Simulation summary

| Compound | Symmetry | Functional | Result |
|---|---|---|---|
| CeFe2SiC | Cmcm | r2SCAN | formation energy -0.39 eV atom⁻¹ |
| KNiAu3(CN)6 | P312 | r2SCAN | net magnetization 0.076 T |